First-principles data

- ZrGeO4 (space group P21/c), (010) surface, 7.0 Å film: HSE06 calculated energy band gap 4.50 eV
- orthorhombic Ni$_2$PdPt$_2$Fe$_5$ (space group Pmmm): PBEsol calculated energy band gap 0.00 eV